Calculations on La2Sn2O5 [#2] with r2SCAN+rVV10 yield a ρ_calc of 6.01 g/cc, an energy above the lowest-energy combination of other phases of 115 meV/atom and a cohesive energy of the solid of 5.98 eV/atom.
Calculations on CaBi2SnO8 [#2] with DFT-r2SCAN yield a ρ_calc of 7.15 g/cc and a cohesive energy of the solid of 4.26 eV/atom.
Calculations on Zr5Os2B8 [#71] with DFT-r2SCAN yield a ρ_calc of 8.83 g/cc, an energy above the lowest-energy combination of other phases of 126 meV/atom, a cohesive energy of the solid of 7.09 eV/atom and a density of states at the Fermi energy of 0.26 per eV per atom.
Calculations on MoFe2Ga4 [#139] with DFT-r2SCAN yield a ρ_calc of 7.48 g/cc, an energy above the lowest-energy combination of other phases of 91 meV/atom, a cohesive energy of the solid of 3.82 eV/atom and a density of states at the Fermi energy of 0.33 per eV per atom.
With DFT-r2SCAN, we obtain for Ru2CrGa [#225] a net spin moment of 0.00 Bohr magnetons per atom.
Calculations on FeGa2Sn [#12] with DFT-r2SCAN yield a formation energy from the elements of 0.00 eV/atom.
Calculations on rutile-type palladium(II) fluoride [#136] with DFT-HSE06 yield a calculated minimum direct energy gap of 3.23 eV.
With r2SCAN+U+rVV10, we obtain for Zn2FeTa2O8 [C2/c] (remark: the magnetic order is undecided) a net spin moment of 0.31 Bohr magnetons per atom.
Calculations on NaAg(NO3)F [#19] with DFT-r2SCAN yield a volume per atom of 13.2 Å^3/atom.
With DFT-r2SCAN, we obtain for CuGe2O5 [#1] a maximum atomic magnetic moment μ_max of 0.59 μB, a μ_0M_s of 0.00 T and an energy of the lowest non-ferromagnetic order relative to the ferromagnetic state of -42 meV per magnetic atom.
Calculations on Hf3MoAs6 [#129] with r2SCAN+rVV10 yield a ρ_calc of 9.87 g/cc, an energy above the lowest-energy combination of other phases of 129 meV/atom, a cohesive energy of the solid of 5.14 eV/atom and a density of states at the Fermi energy of 0.44 per eV per atom.
Calculations on Cu(OH)Br [#2] with r2SCAN+rVV10 yield a ρ_calc of 4.52 g/cc, an energy above the lowest-energy combination of other phases of 13 meV/atom and a cohesive energy of the solid of 3.45 eV/atom.
Calculations on K2GeO2S [#63] with r2SCAN+rVV10 yield a volume per atom of 18.0 Å^3/atom.
Calculations on PmP2O6Br [#96] with r2SCAN+rVV10 (remark: 4f levels left out) yield a calculated bandgap energy of 5.59 eV.
With PET-OMat, harmonic, on a structure that the potential relaxed and DFT didn't, we obtain for Y2Mn2O5 [Pnnm] a minimum optical mode frequency at Γ from a machine-learning force field (MLFF, imaginary modes negative) of 67 cm⁻¹, a highest zone-centre mode wavenumber from an ML force field neglecting LO/TO splitting of 593 cm⁻¹, a lowest phonon frequency at cell-doubling wavevectors from a machine-learning potential (negative if imaginary) of 40 cm⁻¹, a frequency of the most unstable phonon mode with a machine-learned interatomic potential (negative, or 0 if all modes are stable) of 0 cm⁻¹, a highest phonon frequency from a machine-learned interatomic potential of 621 cm⁻¹ and an average phonon frequency from a machine-learning interatomic potential of 285 cm⁻¹.
Calculations on Bi2SiS5 [#4] with r2SCAN+rVV10 yield a volume per atom of 25.9 Å^3/atom.